crystal  system  functional  ZPE correction to the activation energy from the adsorbed state [eV]  ZPE correction to ETS (referenced to the separated reactants) [eV]  ZPE correction to E_ads (before reaction) [eV]  ΔE_ZPE (separated reactants → separated products) [eV]
α-quartz SiO2(0001) with 9.7 geminal silanols per nm²  etch step (*O)Si(OH)3 + H3PO4(g) → *OH + Si(OH)3(OPO(OH)2)(g) (H3PO4 breaking the last Si-O back bond; once the site has reacted with 1 H2O), 1.44 nm² cell  r2SCAN+rVV10  -0.05  0.02  0.07  0.01